Computed values

Within PBEsol, cubic NpAl₃ in Pm3̄m (remark: not the ground state; without LO-TO splitting) is found to have a highest Γ-point phonon frequency of 279 cm-1. rhombohedral CO₂ (carbon dioxide) in R3̄c (at 0.5 GPa) was studied in HSE06+D3, where its theoretical Eg (direct) equals 8.525 eV and its hole effective mass mh* harmonically averaged over directions equals 4.526 m0. Within PET-MAD-S 1.6 (machine-learned potential), trigonal In₂Al₄P₃Sb₃ in P3m1 (-3% biaxial strain in the (0001) plane) is found to have a total energy per atom referenced to zero strain of 18.47 meV atom⁻¹ and a mean in-plane stress (negative in compression) of -3.859 GPa. Within PBEsol, monoclinic Sc₆BC in P2/m (-1.6% biaxial strain in the (001) plane) is found to have a density of states within about 0.2 eV of the Fermi energy of 1.130 states/eV per atom, a total energy per atom referenced to zero strain of 5.767 meV atom⁻¹ and a mean in-plane stress (negative in compression) of -2.758 GPa.